According to r2SCAN+rVV10, Pd at the Ni position in NiMo$_{3}$ (Pm-3n, No. 223) (1 out of 8) has a density of electronic states g(E) within roughly 0.4 eV on either side of the Fermi level of 1.026 states/eV per atom.